Calculated properties

When a C atom (in CHO2; bonded to H and 2 O) of reacted HCOOH (split into CHO2 (on Y) and H (on O)) on adsorbate-free Y₂O₃(111) in the bixbyite structure (coverage 0.52 per nm²) is calculated with PBEsol ΔSCF on r²SCAN+rVV10 geometries (remark: its lab check passed, but had no case like this; other products may be lower; less sure, as electrons probably drifted into a level that the hole pulls down), the binding energy Eb of the carbon 1s level with respect to the vacuum level of the surface without adsorbates (calibrated to one measured line) is 293.30 eV.

When a C atom (in C2H6N; bonded to 3 H and N; one of 2 alike) of the adsorbed product of the step Ta(NMe2)5 → Ta(NMe2)4* + NMe2* on uncovered (111) face of iridium (coverage 0.98 per nm²) is calculated with PBEsol ΔSCF on r²SCAN+rVV10 geometries (remark: its lab check passed, but had no case like this; the product may have lower forms), the BE(C 1s) relative to the Fermi edge with single-line experimental calibration is 284.92 eV.

When a C atom (in C4H10AlO; bonded to 3 H and Al) of the adsorbed product of the step N-H* + AlMe2(OiPr) → N-AlMe(OiPr)* + CH4 on TiN(111) with a full NH adlayer extending the nitrogen sublattice (coverage 1.08 per nm²) is calculated with PBEsol ΔSCF on r²SCAN+rVV10 geometries (remark: its lab check passed, but had no case like this; an idealized termination; the product may have lower forms; the hole is probably overscreened in this small cell), the BE(C 1s) relative to the Fermi edge with single-line experimental calibration is 284.24 eV.

We ran r²SCAN ΔSCF on r²SCAN+rVV10 geometries on a C atom (bonded to 3 H and N; C-N 1.49 Å) of intact adsorbed Hf(NEtMe)4 on bare β-Si3N4(0001) (coverage 0.67 per nm²) (remark: its lab check passed, but had no case like this; the surface is metastable, as it has a lower form; partly dissociated, with a bond stretched by over 18%) and found that its binding energy Eb of the carbon 1s level with respect to the vacuum level of the surface without adsorbates (calibrated to one measured line) is 290.42 eV.

We ran r²SCAN ΔSCF on r²SCAN+rVV10 geometries on a C atom (bonded to 3 H and C) of intact adsorbed EtOH on bare β-Ga2O3(010) (coverage 0.73 per nm²) (remark: its lab check passed, but had no case like this; the surface is metastable, as it has a lower form) and found that its binding energy Eb of the carbon 1s level with respect to the vacuum level of the surface without adsorbates (calibrated to one measured line) is 290.86 eV.

When a C atom (in C4H10AlO; bonded to 3 H and C; one of 2 alike) of the adsorbed product of the step N-H* + AlMe2(OiPr) → N-AlMe(OiPr)* + CH4 on α-cristobalite-type SiO₂(101) with a surface NH₂ concentration of 4.9 × 10¹⁸ m⁻² (coverage 0.61 per nm²) is calculated with HSE06 ΔSCF on r²SCAN+rVV10 geometries (remark: its lab check passed, but had no case like this; one of several forms of this termination; the surface is metastable, as it has a lower form; the product may have lower forms), the binding energy Eb of the carbon 1s level with respect to the vacuum level of the surface without adsorbates (calibrated to one measured line) is 288.66 eV.

When a C atom (bonded to 3 H and C) of intact adsorbed SiMe3(OEt) on hydroxylated (1̄11) surface of monoclinic ZrO₂ with 4.5 bridging OH groups per nm² (coverage 0.75 per nm²) is calculated with HSE06 ΔSCF on r²SCAN+rVV10 geometries (remark: its lab check passed, but had no case like this; a bond of the surface opens), the binding energy Eb of the carbon 1s level with respect to the vacuum level of the surface without adsorbates (calibrated to one measured line) is 290.30 eV.

When a C atom (bonded to 3 H and N; one of 2 alike) of intact adsorbed HNMe2 on hydroxylated anatase TiO2(001), with 4.7 terminal OH per nm² (coverage 0.78 per nm²) is calculated with HSE06 ΔSCF on r²SCAN+rVV10 geometries (remark: the real surface's full reconstruction is left out; at best metastable, as a reacted form is lower), the binding energy Eb of the carbon 1s level with respect to the vacuum level of the surface without adsorbates (calibrated to one measured line) is 291.29 eV.

We ran PBEsol ΔSCF on r²SCAN+rVV10 geometries on a C atom (in CO; bonded to O, and to 3 Cu of the surface; one of 2 alike) of the adsorbed product of the step W(CO)5* → W(CO)4* + CO* (earlier: W(CO)6 dissociates at its bond to CO) on bare Cu(111) (coverage 1.14 per nm²) (remark: its lab check passed, but had no case like this; the product may have lower forms) and found that its BE(C 1s) relative to the Fermi edge with single-line experimental calibration is 285.76 eV.

We ran RPBE ΔSCF on r²SCAN+rVV10 geometries on a C atom (bonded to 3 H and O) of intact adsorbed Hf(MeCp)2Me(OMe) on Ru(0001) slab with an ordered (2×2) overlayer of O adatoms in threefold hcp positions (¼ monolayer) (coverage 0.57 per nm²) (remark: its lab check passed, but had no case like this; at best metastable, as a reacted form is lower) and found that its BE(C 1s) relative to the Fermi edge with single-line experimental calibration is 285.52 eV.

We ran r²SCAN ΔSCF on r²SCAN+rVV10 geometries on a C atom (bonded to H, 2 C and Ru; one of 7 alike) of intact adsorbed Ru(EtCp)2 on fluorinated monoclinic HfO2(001), with 7.6 bridging F per nm² (coverage 0.95 per nm²) (remark: its lab check passed, but had no case like this; one of several forms of this termination; the surface is metastable, as it has a lower form) and found that its binding energy Eb of the carbon 1s level with respect to the vacuum level of the surface without adsorbates (calibrated to one measured line) is 289.93 eV.

We ran r²SCAN ΔSCF on r²SCAN+rVV10 geometries on a C atom (bonded to H and 2 C) of intact adsorbed acetylacetone (enol) on bare amorphous Al2O3 (coverage 0.90 per nm²) (remark: one small patch, and a learned potential made the glass; at best metastable, as a reacted form is lower) and found that its binding energy Eb of the carbon 1s level with respect to the vacuum level of the surface without adsorbates (calibrated to one measured line) is 289.75 eV.

We ran HSE06 ΔSCF on r²SCAN+rVV10 geometries on a C atom (bonded to 2 H, O and C) of intact adsorbed EtOH on (0001)-oriented AlN with three-quarters of a monolayer of fluorine atoms, referenced to the topmost aluminum layer (coverage 1.00 per nm²) (remark: its lab check passed, but had no case like this; the slab has an unscreened polarization field; the slab's own field lowers the top's lines by roughly 0.55 eV against the substrate's; a bond of the surface opens) and found that its binding energy Eb of the carbon 1s level with respect to the vacuum level of the surface without adsorbates (calibrated to one measured line) is 292.72 eV.

When a C atom (in C4H10Ga; bonded to 3 H and C; one of 2 alike) of reacted GaEt3 (split into C4H10Ga (on As) and C2H5 (on Ga)) on bare GaAs(110) (coverage 0.74 per nm²) is calculated with PBEsol ΔSCF on r²SCAN+rVV10 geometries (remark: its lab check passed, but had no case like this; other products may be lower), the binding energy Eb of the carbon 1s level with respect to the vacuum level of the surface without adsorbates (calibrated to one measured line) is 289.42 eV.

We ran PBEsol ΔSCF on r²SCAN+rVV10 geometries on a C atom (in C2H6Ga; bonded to 3 H and Ga; one of 2 alike) of the adsorbed product of the step GaMe3 → GaMe2* + Me* on pristine (101̄0)-oriented slab of wurtzite-phase ZnO (coverage 0.75 per nm²) (remark: its lab check passed, but had no case like this; the product may have lower forms) and found that its binding energy Eb of the carbon 1s level with respect to the vacuum level of the surface without adsorbates (calibrated to one measured line) is 288.96 eV.

When a C atom (bonded to O and Co, and to Rh of the surface; one of 4 alike) of intact adsorbed dicobalt hexacarbonyl tert-butylacetylene on uncovered (111) face of rhodium (coverage 1.01 per nm²) is calculated with r²SCAN ΔSCF on r²SCAN+rVV10 geometries (remark: its lab check passed, but had no case like this; partly dissociated, with a bond stretched by over 18%; at best metastable, as a reacted form is lower), the BE(C 1s) relative to the Fermi edge with single-line experimental calibration is 285.43 eV.

We ran r²SCAN ΔSCF on r²SCAN+rVV10 geometries on a C atom (bonded to 2 O and C) of intact adsorbed EtCOOH on uncovered (0001) face of cobalt (coverage 1.19 per nm²) (remark: its lab check passed, but had no case like this) and found that its BE(C 1s) relative to the Fermi edge with single-line experimental calibration is 287.40 eV.

We ran r²SCAN ΔSCF on r²SCAN+rVV10 geometries on a C atom (in C5H2F6O2; bonded to 3 F and C; C-F 1.34 Å, C-C 1.52 Å) of reacted hexafluoroacetylacetone (enol) (inserted into a surface Si-Si bond) on silicon (100) surface in the 2×1 reconstruction with one fluorine atom bonded to each dimer atom (coverage 0.85 per nm²) (remark: its lab check passed, but had no case like this; other products may be lower) and found that its binding energy Eb of the carbon 1s level with respect to the vacuum level of the surface without adsorbates (calibrated to one measured line) is 297.77 eV.

We ran PBEsol ΔSCF on r²SCAN+rVV10 geometries on a C atom (bonded to H, 2 C and Hf; one of 10 alike) of intact adsorbed HfCp2Cl2 on Mo(110), with half a layer of O in threefold hollows (2×1) (coverage 0.89 per nm²) (remark: its lab check passed, but had no case like this; the hole is probably overscreened in this small cell) and found that its BE(C 1s) relative to the Fermi edge with single-line experimental calibration is 285.22 eV.

We ran r²SCAN ΔSCF on r²SCAN+rVV10 geometries on a C atom (in C2H5Al; bonded to 3 H and C) of the adsorbed product of the step O-H* + O-AlEt2* → (O)2AlEt* + C2H6 (earlier: AlEt3 monomer binds at O-H and loses Et as C2H6) on hydroxylated hexagonal La₂O₃(0001) surface at a coverage of 10.0 OH nm⁻² (coverage 0.83 per nm²) (remark: its lab check passed, but had no case like this; one of several forms of this termination; the surface is metastable, as it has a lower form; the product may have lower forms; a little less sure, as it converged slowly) and found that its binding energy Eb of the carbon 1s level with respect to the vacuum level of the surface without adsorbates (calibrated to one measured line) is 288.61 eV.

We ran HSE06 ΔSCF on r²SCAN+rVV10 geometries on a C atom (bonded to 3 H and Al; one of 2 alike) of intact adsorbed AlMe2Cl on p(2×2) asymmetric-dimer phase of clean Si₀.₅Ge₀.₅(100) (coverage 0.82 per nm²) (remark: its lab check passed, but had no case like this; one random arrangement of the alloy; at best metastable, as a reacted form is lower) and found that its binding energy Eb of the carbon 1s level with respect to the vacuum level of the surface without adsorbates (calibrated to one measured line) is 288.30 eV.

When a C atom (in C3H7AlO; bonded to 3 H and C; one of 2 alike) of the adsorbed product of the step O-H* + O-AlMe(OiPr)* → (O)2Al(OiPr)* + CH4 (earlier: AlMe2(OiPr) monomer binds at O-H and loses Me as CH4) on a-InGaZnO₄ with OH coverage of 6.9 nm⁻² (coverage 0.86 per nm²) is calculated with PBEsol ΔSCF on r²SCAN+rVV10 geometries (remark: its lab check passed, but had no case like this; one small patch, and a learned potential made the glass; the surface is metastable, as it has a lower form; the product may have lower forms), the binding energy Eb of the carbon 1s level with respect to the vacuum level of the surface without adsorbates (calibrated to one measured line) is 289.63 eV.

We ran PBEsol ΔSCF on r²SCAN+rVV10 geometries on a C atom (bonded to H, 2 C and Ru; one of 2 alike) of intact adsorbed tricarbonyl(1,3-cyclohexadiene)ruthenium on bare W(110) (coverage 0.88 per nm²) (remark: its lab check passed, but had no case like this; partly dissociated, with a bond stretched by over 18%) and found that its BE(C 1s) relative to the Fermi edge with single-line experimental calibration is 284.30 eV.